Crystal  Symmetry  Case  Theory  Remark  Result
BaCaSn  Pnma  temperature: 600, carriers: holes, doping: 19  DFT-r2SCAN  -  longitudinal modulus used as AMSET input 56 GPa
calcite-type AlBO3  R-3c  -  r2SCAN0  -  calculated direct band gap 9.52 eV; mass per unit volume 3.67 g/cm3; energy relative to competing phases 2 meV/atom
CaMgPb  Pnma  -  r2SCAN+rVV10  -  bulk elastic modulus 42 GPa
Li2BeSiS4(032) slab  Pc  -  DFT-r2SCAN  perhaps lowered by a distortion  E_surf 0.4 J/m²
CuInSeS  I212121  -  DFT-HSE06  -  largest principal value of the lattice thermal conductivity tensor at 300 K (HSE06, phonon BTE) 5.86 W/(m·K)
Mn3FeSi4  R3  -  DFT-r2SCAN  -  average volume per atom 12 Å^3/atom
BaDy2S4  Pnma  -  DFT-HSE06  4f levels left out  calculated energy band gap 2.6 eV
SrZr(BO3)2  R-3  -  G0W0 from r2SCAN (with r2SCAN's spin-orbit coupling added)  -  calculated minimum direct band gap (G0W0+SOC) 7.70 eV; calculated minimum direct gap minus fundamental gap from G0W0 with spin-orbit coupling 0.00 eV